Within PBE+D3(BJ), Vac(Se)^{0} (site 1 of 3) in arsenic(III) selenide (As2Se3) (space group C2/m) (30 atoms/cell) is found to have an average outward breathing displacement of the defect's nearest neighbours of -0.134 angstrom and a maximum change in position of a host atom of 0.484 angstrom. Vac(Si)^{0} in full-Heusler Co2FeSi (32 atoms/cell) was studied in DFT-PBEsol, where its average outward breathing displacement of the defect's nearest neighbours equals -0.013 angstrom and its maximum change in position of a host atom equals 0.039 angstrom. Ti(Si)^{0} (site 2 of 6) in ordered Hf0.25Zr0.25Ti0.5Si2 (space group Cm) (24 atoms/cell) was studied in DFT-r2SCAN, where its average outward breathing displacement of the defect's nearest neighbours equals 0.014 angstrom and its maximum change in position of a host atom equals 0.211 angstrom. Within DFT-PBE, Vac(O)^{0} (next to 3 Ge) in ordered Sn0.5Ge0.5O2 (space group Pmn21) (24 atoms/cell) is found to have an average outward breathing displacement of the defect's nearest neighbours of 0.013 angstrom and a maximum change in position of a host atom of 0.136 angstrom. Vac(N)^{0} in Ga4AsN3 (space group P-43m) (32 atoms/cell) was studied in DFT-PBEsol, where its average outward breathing displacement of the defect's nearest neighbours equals 0.082 angstrom and its maximum change in position of a host atom equals 0.445 angstrom. Within DFT-r2SCAN, Vac(P)^{0} (site 4 of 6) in Al12P9Sb2As (space group Cm) (24 atoms/cell) is found to have an average outward breathing displacement of the defect's nearest neighbours of -0.068 angstrom and a maximum change in position of a host atom of 0.507 angstrom. Vac(N)^{0} (site 1 of 4) in GeSi2N4 (space group Cc) (28 atoms/cell) was studied in DFT-PBEsol, where its average outward breathing displacement of the defect's nearest neighbours equals -0.077 angstrom and its maximum change in position of a host atom equals 0.343 angstrom. Within DFT-PBE, Vac(Ca)^{0} in calcium fluoride (CaF2) (space group I4/mmm) (biaxially strained by +1% in the (001) plane, cell of 24 atoms) is found to have an average outward breathing displacement of the defect's nearest neighbours of 0.188 angstrom and a maximum change in position of a host atom of 0.188 angstrom.